At the r2SCAN+D3(BJ)-ATM level, a neutral Bi vacancy (site 1 of 2) in CaBiO3 (C2/c) (40-atom cell, from the pure elements) shows a formation energy E_f of 5.52 eV.
At the PET-OMat-S (machine-learned potential) level, a neutral V(Si) center (next to 1 C) in CSi₃Sn (C2/m, No. 12) (30-atom cell, from the pure elements) shows a formation energy E_f of -0.79 eV.
At the rMS-RPBEl level, a neutral As-on-B antisite (site 1 of 5) in Ga3B5N4As4 (Cm) (32-atom cell, from the pure elements) (remark: doubtful: it includes the strain energy of another functional's geometry) shows a formation energy E_f of 3.89 eV.
At the r2SCAN+SOC level, neutral vanadium on the Mo site in V-Mo compound V₅Mo (P3̄m1, No. 164) (36-atom cell, V-rich) (remark: doubtful: it includes the strain energy of another functional's geometry) shows a formation energy E_f of -0.02 eV.